First-principles data

SmPtGe in No. 44 | DFT-PBE | density 11.25 g/cm³ | states at Fermi level 0.64 per eV per atom
PbSCl in No. 12 | r2SCAN+rVV10 | net moment 0.00 μB/atom
RbPaF6 in No. 67 | DD-r2SCANH with spin-orbit coupling | calculated band gap 9.79 eV
(H3O)2Sr(SO4)2 in No. 167 | r2SCAN+rVV10 | volume 9.6 Å³/atom
CsCoP in No. 129 | r2SCAN+rVV10 | density 4.25 g/cm³ | energy above competing phases -1 meV/atom | cohesive energy 3.60 eV/atom | states at Fermi level 0.46 per eV per atom
hexagonal indium zinc sulfide in No. 164 | r2SCAN+rVV10 | density 4.35 g/cm³ | energy above competing phases 83 meV/atom | cohesive energy 3.51 eV/atom; vs experiment: ZnIn2S4 ((III)a layered polytype, R3m): density 4.42 g/cm³
K2Os2O9 in R-3 | DFT-r2SCAN | density 4.54 g/cm³ | energy above competing phases 78 meV/atom | cohesive energy 4.59 eV/atom
NaLiZnCl4 in I-4 | r2SCANh | calculated band gap 6.05 eV
TlAlS2 in No. 140 | r2SCAN+rVV10 | mass that the first step gives off as S 3.1 %
strontium zirconium oxide (SrZrO3) in No. 63 | DFT-HSE06 | calculated least direct gap 5.10 eV
lithium metaphosphate (LiPO3) in No. 39 | r2SCAN0 | energy of formation -2.50 eV/atom; vs experiment: LiPO3 (monoclinic, P2/c): formation enthalpy -1254.8 kJ/mol (298 K)
Mn6Be7 in R-3m | DFT-r2SCAN | density 5.01 g/cm³ | energy above competing phases 85 meV/atom | cohesive energy 3.64 eV/atom | states at Fermi level 0.30 per eV per atom
CsNiPb4 in No. 140 | DFT-r2SCAN | energy of formation -0.09 eV/atom
Lu3Mg3Ga2B in No. 189, non-spin-polarized | DFT-r2SCAN | shear modulus 62 GPa | Young's modulus 145 GPa
NaSr2TcH6 in No. 225 | DFT-r2SCAN | energy to give off H2 1.36 eV per molecule | mass that the first step gives off as H2 0.67 %
OsSi3P3H in No. 36, start: r²SCAN | GW (G0W0@r2SCAN) | calculated band gap 2.25 eV